formula	system	method	remark	result
a free-standing (111) film of 3 cation layers cut from polar orthorhombic (Pca21) Hf0.5Zr0.5O2	polar axis c, Hf and Zr in alternate planes, with 1 × (F⁻ added on the positive face and O replaced by F on the negative face) per 45 Å² cell	PBEsol on r²SCAN+rVV10 geometries	not checked against measurements	surface energy (mean of both faces, relative to the crystal and free HF and H2O at 0 K) 0.81 J m-2; E − E_ref (ref.: bulk monoclinic P21/c with isolated HF and H2O at 0 K) 439.6 meV per cation; bulk energy of the parent phase with respect to monoclinic P21/c bulk 55.2 meV per cation; surface charge-pair formation energy E_f with respect to the clean film (per pair, HF in, H2O out, favorable if negative) -2.660 eV; E_vac(P+ face) − E_vac(P− face) 0.34 eV
freestanding (110)-oriented tetragonal ZrO2 (P42/nmc) thin film with a thickness of 6 cation layers	indexed using lattice parameters 3.6, 3.6 and 5.2 Å, 1×2 simulation cell, nothing adsorbed, symmetry-restricted geometry	one-shot HSE06 on r²SCAN+rVV10 orbitals and geometries	not checked against measurements; keeps its phase only while its symmetry is held	surface energy (mean of both faces) 1.66 J m-2; ΔE vs. bulk monoclinic (P21/c) 552.5 meV per cation
vacuum-separated HfO2 (011) slab containing 8 cation layers and constructed from the monoclinic structure (space group P21/c)	added O coverage of 1 per 37 Å² on each face, bound as peroxide	r²SCAN+rVV10	not checked against measurements	surface energy (mean of both faces, relative to the crystal and free O2 at 0 K) 2.00 J m-2; total energy referenced to the bulk monoclinic (P21/c) crystal and isolated O2 molecules at T = 0 K 582.7 meV per cation; oxygen adsorption energy E_ads per adatom in the peroxo configuration, with respect to the clean film and O2 (exothermic if negative) 0.046 eV; magnitude of the vacuum-level step across the film 0.00 eV; ionisation potential shift relative to the clean slab (measured from the bulk valence band maximum, averaged over the two faces) 1.33 eV
a free-standing (001) film of 9 cation layers cut from rutile (P42/mnm) TiO2	bare	LDA on r²SCAN+rVV10 geometries	not checked against measurements	surface energy (mean of both faces) 1.75 J m-2; magnitude of the vacuum-level step across the film 0.00 eV